Simulation summary

Pb4Sn4Se5STe2 (space group Fmm2)
functional: r²SCAN
mean separation ⟨d⟩ between selenium and its 6 closest neighbors: 3.091 Å

Zr<sub>6</sub>N<sub>6</sub>TeS<sub>2</sub> (space group P-31m, no. 162)
functional: PBEsol
average volume per atom: 15 Å^3/atom

ordered Ga<sub>0.5</sub>Al<sub>0.5</sub>Te<sub>0.375</sub>Se<sub>0.625</sub> (space group P3m1, no. 156), phosphorus replacing tellurium (PTe) (site 1 of 3), 1 in 9
functional: HSE06+D3(BJ)
remark: doubtful
cell spin magnetic moment: 0.500 μ_B
maximum site-projected spin moment: 0.139 μ_B

CaGa<sub>2</sub>Al<sub>2</sub> (100) surface (space group P4/nmm, no. 129), 6.4 Å film
functional: r²SCAN
average nearest-neighbour interatomic distance: 2.705 Å
distance between the top and bottom atomic planes of the slab: 4.752 Å
min. internuclear distance: 2.556 Å

ZrNb2C2 (space group Immm), (100) surface, 8.1 Å film
functional: HSEsol
vacuum work function: 3.4 eV

Mn<sub>3</sub>CoSi<sub>4</sub> (space group R3, no. 146), zinc replacing cobalt (ZnCo), 1 in 4
functional: r²SCAN+rVV10
density of states within about 0.4 eV of the Fermi energy: 0.461 states/eV per atom
spin polarisation in the vicinity of the Fermi level: -42.98 %
cell spin magnetic moment: 22 μ_B
maximum site-projected spin moment: 2.334 μ_B

cubic barium fluoride (110) surface, 4.3 Å film
functional: PBEsol
surface formation energy: 0.4 J/m²
experiment: BaF2 (fluorite, Fm-3m): surface energy 0.28 J/m² (controlled cleavage)

Ba<sub>3</sub>SrTaNbO<sub>9</sub> (space group P3m1, no. 156)
functional: LDA
remark: doubtful: it includes the strain energy of another functional's geometry
mixing enthalpy with respect to P-3m1 Ba<sub>3</sub>SrTa<sub>2</sub>O<sub>9</sub> and P-3m1 Ba<sub>3</sub>SrNb<sub>2</sub>O<sub>9</sub>: -0.043 meV per atom